Computed values

Within PBEsol, a neutral Na-site vacancy (site 5 of 5) in Na4NiTeO6 in P-1 (supercell of 48 atoms) is found to have a net spin moment of the cell of 7 μB and a largest spin moment on one atom of 1.529 μB.
A Ti dopant on a Bi site in SrBiO2Br in P21/m (sublattice concentration 1/6) was studied in PBEsol, where its net spin moment of the cell equals 1 μB and its largest spin moment on one atom equals 0.463 μB.
The neutral Br self-interstitial in LiBrF4 in I-4 (supercell of 48 atoms) was studied in PBEsol (remark: doubtful), where its net spin moment of the cell equals 0.333 μB and its largest spin moment on one atom equals 0.175 μB.
Within r²SCAN+rVV10, a neutral Y-site vacancy (site 2 of 2) in Y2Sc5InN8 in R3m (supercell of 48 atoms) (remark: doubtful: the moment doesn't fit the electron count, so bands are partly filled on this k-mesh) is found to have a net spin moment of the cell of 1.626 μB and a largest spin moment on one atom of 0.318 μB.